Simulation summary

| Formula | Case | Functional | Remark | Result |
|---|---|---|---|---|
| an O vacancy with added H near the interface of amorphous HfO2 on amorphous InGa3Zn2O8 | 1.4 Å into the amorphous InGa3Zn2O8 from interface 1 | HSE06 | one site in one model; the passivant doesn't stay bonded at the defect | net spin magnetic moment in charge state +1 0.00 μB; nearest-neighbour distance of the H atom (H–O), q = +1 0.969 Å; IAO atomic charge of H for the defect in charge state +1 0.36 e |
| W_S in free-standing monolayer 2H-WS2 under 2% biaxial compressive strain | - | HSE06 | the same atoms are lower as another defect; such sites, shapes and spins missed their lab check | net spin magnetic moment (q = +1) 1 μB; net spin magnetic moment (q = 0) 2 μB; net spin magnetic moment (q = -1) 3 μB |
| substitutional C on the Te site in freestanding 2H-WTe2 monolayer | - | HSE06 | such sites, shapes and spins missed their lab check | net spin magnetic moment (q = -2) 0.0 μB; shortest C–W bond length, charge state -2 2.00 Å; Bader (QTAIM) charge of the C atom, q = -2 -1.25 e |
| threefold-coordinated C atom with one dangling bond and three Si neighbours, near the interface between SiO2 and the polar (0001) and (000-1) faces of 4H-SiC (model no. 3) | depth 0.9 Å in the 4H-SiC, SiO2 on C-face (000-1), interface 2 | HSE06 | one site in one model | net spin magnetic moment in charge state +1 0.00 μB; nearest-neighbour distance of the C atom (C–Si), q = +1 1.871 Å; IAO atomic charge of C for the defect in charge state +1 -0.57 e |
| carbon substituting for oxygen together with added fluorine near the amorphous Al2O3/amorphous InGaZnO4 interface | 1.2 angstroms inside the InGaZnO4 (amorphous) from interface 1 | HSE06 | one site in one model | net spin magnetic moment in charge state +2 1 μB; highest Hirshfeld atomic spin density, on C, q = +2 0.43 μB |
| Si(001)/SiO2 interface | Si dangling bond (backed by three Si, a model of the Pb1 centre) with added S near the interface, 0.7 Å on the silicon side of interface no. 2 | HSE06 | one site in one model | net spin magnetic moment in charge state -1 0.00 μB; nearest-neighbour distance of the S atom (S–Si), q = -1 2.047 Å; IAO atomic charge of S for the defect in charge state -1 -0.66 e |
| an O vacancy with added 2 H near the interface of amorphous Al2O3 on bixbyite In2O3(001) | 2.4 Å into the bixbyite In2O3 from interface 1 | HSE06 | one site in one model; the passivant doesn't stay bonded at the defect; its depth differs with its charge | net spin magnetic moment in charge state +3 1 μB; highest Hirshfeld atomic spin density, on In, q = +3 0.18 μB |
| O vacancy with added 2 H near the interface of amorphous HfO2 on monolayer WSe2 | 2.0 angstroms inside the HfO2 (amorphous) from interface 1 | HSE06+D3(BJ) | one site in one model | net spin magnetic moment in charge state +2 0.00 μB |
| O vacancy near the interface in HfO2/SiO2/Si(001) | in amorphous HfO2, 3.5 Å from the first SiO2/HfO2 interface (interface 2), site coordinated by 3 Hf | HSE06 | one site in one model | net spin magnetic moment in charge state +1 1 μB; shortest distance between Hf atoms on opposite sides of the vacancy, charge state +1 3.27 Å; highest Hirshfeld atomic spin density, on Hf, q = +1 0.29 μB |
| V_O–2H complex near the interface of a-Al2O3 on a-In3GaZn2O8 | 0.4 angstroms inside the Al2O3 (amorphous) from interface 1 | HSE06 | one site in one model | net spin magnetic moment in charge state +2 0.00 μB |
| Ge DB (Ge_2Si back-bonded) near SiO2/relaxed Si0.25Ge0.75(001) | 0.5 angstroms inside the Si0.25Ge0.75 from interface 2 | HSE06 | one site in one model | net spin magnetic moment in charge state +1 0.00 μB; d_min of the Ge atom (bond to Ge, q = +1) 2.428 Å; IAO atomic charge of Ge for the defect in charge state +1 0.17 e |
| an O vacancy with added 2 F near the interface of amorphous HfO2 on amorphous InGaZn4O7 | 6.7 Å into the amorphous InGaZn4O7 from interface 1 | HSE06 | one site in one model | net spin magnetic moment in charge state 0 0.00 μB |
| vacancy of Pt beside a vacancy of Se in free-standing monolayer 1T-PtSe2 | - | HSE06 | may be a broken-symmetry spin state; such sites, shapes and spins missed their lab check | net spin magnetic moment (q = 0) 0.0 μB |
| Zn on Ga's site in free-standing monolayer GaTe | - | HSE06 | such sites, shapes and spins missed their lab check | net spin magnetic moment (q = -1) 0.0 μB; shortest Zn–Ga bond length, charge state -1 2.43 Å; Bader (QTAIM) charge of the Zn atom, q = -1 0.47 e |
| Sb on W's site in free-standing monolayer 2H-WSe2 | - | HSE06 | the spin is unsure; such sites, shapes and spins missed their lab check | net spin magnetic moment (q = +1) 2 μB |
| interstitial H near the interface of amorphous SiO2 on amorphous InGaZnO4 (model 2) | 0.6 Å into the amorphous InGaZnO4 from interface 1, bonded to 1 O at charge +1, bonded to 1 In + 1 Zn at charge -1 | HSE06 | one site in one model | net spin magnetic moment in charge state +1 0.00 μB; nearest-neighbour distance of the H atom (H–O), q = +1 0.962 Å; IAO atomic charge of H for the defect in charge state +1 0.39 e |